Computed values

Q: What does r2SCAN on r2SCAN+rVV10 geometries give for one Ar atom in organosilicate glass (SiCOH) with one methyl group to each Si (modelled as Si22C22O33H66) (at one cell's lowest site, centred 2.24 Å from the nearest atom of the undisturbed glass, closest contact Ar to H 2.85 Å) (remark: not checked against measurements; the glass is a bond-switching model)?
A: The solution energy (from the free gas, negative if bound) is -0.03 eV.

Q: What does r²SCAN give for Si on W's site in W (Im-3m) (remark: not checked against measurements)?
A: The solution energy (against bulk Si) is 0.43 eV.

Q: What does RPBE on r2SCAN geometries give for a titanium-for-hafnium substitution (TiHf) in cubic HfN (Fm-3m) (remark: not checked against measurements)?
A: The solution energy (against bulk Ti and bulk Hf) is -0.03 eV.

Task: estimate the DD-PBE0 on r2SCAN geometries result for an extra Sn atom in amorphous SiO2 (charge +2, Fermi level at mid-gap, mean over cells' lowest sites) (remark: not checked against measurements; a learned potential made the glass).
Answer: solution energy (against a free Sn atom) -1.11 eV

Task: estimate the r²SCAN result for interstitial boron (B(i)) in cubic TiN (Fm-3m) (lowest-energy site, B coordinated by 3 N and 1 Ti, referenced to α-rhombohedral B) (remark: not checked against measurements).
Answer: solution energy (without zero-point energy) 5.35 eV

Q: What does RPBE on rescaled r2SCAN geometries give for fluorine trapped by the nitrogen vacancy in hexagonal TaN (P-6m2) (6 Ta and 8 N around F, counting N vacancy formation relative to pure N, F supplied by HF with loss of H2) (remark: not checked against measurements)?
A: The solution energy (without zero-point energy) is 5.40 eV and the solution energy (with zero-point energy from r2SCAN) is 5.35 eV.

Task: estimate the RPBE on r2SCAN geometries result for interstitial silver (Ag(i)) in tetragonal Ti2CN (I41/amd) (ordered phase of the alloy) (remark: not checked against measurements; it pushes an atom of C off its site).
Answer: solution energy (against bulk Ag) 10.16 eV

Task: estimate the PBEsol on r2SCAN geometries result for an extra Mo atom in amorphous WSi2 (relaxed from the largest voids, mean over sites) (remark: not checked against measurements; a learned potential made the glass).
Answer: solution energy (against bulk Mo) -0.46 eV